Computed values

- Be₄SiN₄(221) surface (P4̄3m, #215): DFT-r2SCAN (remark: may be polar) γ_surf 2.19 J m⁻²
- Mn₄Ni₂Cu₂N (I4/mmm, #139): DFT-r2SCAN K0 139 GPa